First-principles data

| crystal | symmetry | system | theory | remark | result |
|---|---|---|---|---|---|
| C | No. 227 | slip by 1/2[1-10] on (111), in the shuffle set, under 2% tensile biaxial strain in the plane | r2SCAN meta-GGA | not checked against measurements | unstable SFE with both in-plane and out-of-plane relaxation 8695 mJ/m²; normalized displacement at the GSFE curve maximum, with sideways relaxation also allowed 0.5 |
| AsIn | No. 216 | slip by 1/2[1-10] on (111), in the glide set | PBEsol on r2SCAN geometries | not checked against measurements | unstable SFE with both in-plane and out-of-plane relaxation 1031 mJ/m² |
| GaSb | No. 216 | slip by 1/2[1-10] on (111), in the shuffle set, with 10×10²⁰ free electrons per cm³ | LDA on r2SCAN geometries | not checked against measurements | unstable SFE with both in-plane and out-of-plane relaxation 565 mJ/m² |
| ZnO | P63mc | slip by 1/3[1-100] on (0001), in the glide set, under 2% compressive biaxial strain in the plane | r2SCAN meta-GGA | not checked against measurements | unstable stacking-fault energy, relaxed only along the normal 1077 mJ/m²; fractional slip displacement at the energy maximum, relaxed only along the plane normal 0.5; maximum restoring stress, relaxation along the plane normal only 19.22 GPa; generalised stacking fault energy at complete slip, with relaxation restricted to the normal direction 48.2 mJ/m² |
| AlN | No. 186 | slip by 1/3[1-100] on (0001), in the glide set, with 10×10²⁰ free holes per cm³ | r2SCAN meta-GGA | not checked against measurements | unstable stacking-fault energy, relaxed only along the normal 2143 mJ/m²; fractional slip displacement at the energy maximum, relaxed only along the plane normal 0.5; maximum restoring stress, relaxation along the plane normal only 37.47 GPa; generalised stacking fault energy at complete slip, with relaxation restricted to the normal direction 211 mJ/m² |
| SZn | No. 216 | slip by 1/2[110] on (001), between atomic planes 1.35 Å apart | PBEsol on r2SCAN geometries | not checked against measurements | unstable stacking-fault energy, relaxed only along the normal 1879 mJ/m² |
| NbP | I41md | slip by [010] on (001), between atomic planes 1.91 Å apart | PBEsol on r2SCAN geometries | not checked against measurements | unstable stacking-fault energy, relaxed only along the normal 2128 mJ/m² |
| BeO | No. 186 | slip by 1/3[-12-10] on (10-10), between atomic planes 0.78 Å apart, between its closer planes | r2SCAN meta-GGA | not checked against measurements | unstable SFE with both in-plane and out-of-plane relaxation 2369 mJ/m²; normalized displacement at the GSFE curve maximum, with sideways relaxation also allowed 0.5 |
| RuSi | No. 221 | slip by [001] on (110) | r2SCAN meta-GGA | not checked against measurements | unstable stacking-fault energy, relaxed only along the normal 1303 mJ/m²; fractional slip displacement at the energy maximum, relaxed only along the plane normal 0.5; maximum restoring stress, relaxation along the plane normal only 12.73 GPa |
| RhAl | Pm-3m | slip by 1/2[1-11] on (110) | PBEsol on r2SCAN geometries | not checked against measurements; the energy rises all the way to the end | unstable stacking-fault energy, relaxed only along the normal 1274 mJ/m² |
| AlRu | No. 221 | slip by 1/2[1-11] on (110), under 3% tensile strain along the plane's normal, counting the work against that constant stress | PBEsol on r2SCAN geometries | not checked against measurements | unstable stacking-fault energy, relaxed only along the normal 904 mJ/m²; generalised stacking fault energy at complete slip, with relaxation restricted to the normal direction 457 mJ/m² |
| CoSi | P213 | slip by [100] on (001), between atomic planes 1.28 Å apart | r2SCAN meta-GGA | not checked against measurements; a lower, probably false magnetic state was set aside; this method probably overstates the magnetism | unstable stacking-fault energy, relaxed only along the normal 2314 mJ/m²; fractional slip displacement at the energy maximum, relaxed only along the plane normal 0.33 |
| Cu | No. 225 | slip by 1/6[11-2] on (111), under 3% compressive strain along the plane's normal, counting the work against that constant stress | r2SCAN meta-GGA | not checked against measurements | unstable stacking-fault energy, relaxed only along the normal 242 mJ/m²; fractional slip displacement at the energy maximum, relaxed only along the plane normal 0.53; maximum restoring stress, relaxation along the plane normal only 4.90 GPa; generalised stacking fault energy at complete slip, with relaxation restricted to the normal direction 61.6 mJ/m² |
| GaN | No. 216 | slip by 1/2[1-10] on (111), in the shuffle set | r2SCAN meta-GGA | not checked against measurements | unstable stacking-fault energy, relaxed only along the normal 2528 mJ/m²; fractional slip displacement at the energy maximum, relaxed only along the plane normal 0.5; maximum restoring stress, relaxation along the plane normal only 26.05 GPa |
| Si2W | No. 139 | slip by [100] on (011), between atomic planes 0.99 Å apart, under 2% compressive biaxial strain in the plane | r2SCAN meta-GGA | not checked against measurements | unstable stacking-fault energy, relaxed only along the normal 2274 mJ/m²; fractional slip displacement at the energy maximum, relaxed only along the plane normal 0.5; maximum restoring stress, relaxation along the plane normal only 26.11 GPa |
| CdTe | No. 216 | slip by 1/6[11-2] on (111), in the glide set, under 2% tensile biaxial strain in the plane | LDA on r2SCAN geometries | not checked against measurements | unstable stacking-fault energy, relaxed only along the normal 557 mJ/m²; generalised stacking fault energy at complete slip, with relaxation restricted to the normal direction 19.2 mJ/m² |
| SeZn | No. 216 | slip by 1/6[11-2] on (111), in the glide set | PBEsol on r2SCAN geometries | not checked against measurements | unstable stacking-fault energy, relaxed only along the normal 750 mJ/m²; generalised stacking fault energy at complete slip, with relaxation restricted to the normal direction 19.4 mJ/m² |
| Al3Ta | No. 139 | slip by [100] on (010), between atomic planes 1.92 Å apart | LDA on r2SCAN geometries | not checked against measurements | unstable stacking-fault energy, relaxed only along the normal 2256 mJ/m² |
| Nb | Im-3m | slip by 1/2[1-11] on (110) | LDA on r2SCAN geometries | not checked against measurements | unstable stacking-fault energy, relaxed only along the normal 720 mJ/m² |
| NiSi2 | No. 225 | slip by 1/2[1-10] on (111), between atomic planes 1.55 Å apart | PBEsol on r2SCAN geometries | not checked against measurements; the true top may lie between two points | unstable SFE with both in-plane and out-of-plane relaxation 799 mJ/m² |
| Si | No. 227 | slip by 1/2[1-10] on (111), in the shuffle set, under 2% compressive biaxial strain in the plane | PBEsol on r2SCAN geometries | not checked against measurements | unstable stacking-fault energy, relaxed only along the normal 1362 mJ/m² |
| InN | No. 186 | slip by 1/3[-12-10] on (10-10), between atomic planes 1.02 Å apart, between its closer planes | r2SCAN meta-GGA | not checked against measurements | unstable SFE with both in-plane and out-of-plane relaxation 2167 mJ/m²; normalized displacement at the GSFE curve maximum, with sideways relaxation also allowed 0.5 |
| Pt | No. 225 | slip by 1/6[11-2] on (111), under 3% compressive strain along the plane's normal, counting the work against that constant stress | LDA on r2SCAN geometries | not checked against measurements | unstable stacking-fault energy, relaxed only along the normal 460 mJ/m²; generalised stacking fault energy at complete slip, with relaxation restricted to the normal direction 421 mJ/m² |
| PbTe | Fm-3m | slip by 1/2[1-10] on (111) | HSE06 on r2SCAN geometries | not checked against measurements; the crystal is soft or unstable, so it depends on the cell's height | unstable stacking-fault energy, relaxed only along the normal 408 mJ/m² |
| CoSi2 | No. 225 | slip by [100] on (001), between atomic planes 1.37 Å apart, under 3% tensile strain along the plane's normal, counting the work against that constant stress | LDA on r2SCAN geometries | not checked against measurements | unstable stacking-fault energy, relaxed only along the normal 1816 mJ/m² |
| Ru | No. 225 | slip by 1/6[11-2] on (111), under 2% compressive biaxial strain in the plane | LDA on r2SCAN geometries | not checked against measurements | unstable stacking-fault energy, relaxed only along the normal 667 mJ/m²; generalised stacking fault energy at complete slip, with relaxation restricted to the normal direction -440 mJ/m² |
| Si2Ti | No. 63 | slip by [10-1] on (010), between atomic planes 1.58 Å apart, axes a < c < b | LDA on r2SCAN geometries | not checked against measurements | unstable stacking-fault energy, relaxed only along the normal 1898 mJ/m² |
| AlSb | F-43m | slip by 1/2[1-10] on (111), in the glide set | HSE06 on r2SCAN geometries | not checked against measurements | unstable stacking-fault energy, relaxed only along the normal 3100 mJ/m² |
| GePd | No. 62 | slip by [010] on (001), between atomic planes 0.98 Å apart, axes b < a < c | r2SCAN meta-GGA | not checked against measurements | unstable SFE with both in-plane and out-of-plane relaxation 1006 mJ/m²; normalized displacement at the GSFE curve maximum, with sideways relaxation also allowed 0.5 |
| GaAs | F-43m | slip by 1/2[1-10] on (111), in the shuffle set, with 10×10²⁰ free electrons per cm³ | LDA on r2SCAN geometries | not checked against measurements | unstable stacking-fault energy, relaxed only along the normal 902 mJ/m² |
| Re | P63/mmc | slip by 1/3[-12-10] on (10-11) | PBEsol on r2SCAN geometries | not checked against measurements | unstable SFE with both in-plane and out-of-plane relaxation 1277 mJ/m² |
| GaP | No. 216 | slip by 1/6[11-2] on (111), in the glide set, beside an intrinsic fault, as in twinning | PBEsol on r2SCAN geometries | not checked against measurements | unstable SFE with respect to the perfect crystal, out-of-plane relaxation only 1432 mJ/m²; generalized stacking fault energy (GSFE) at the end of the slip path, referenced to the perfect crystal, relaxed only normal to the fault plane 32.5 mJ/m² |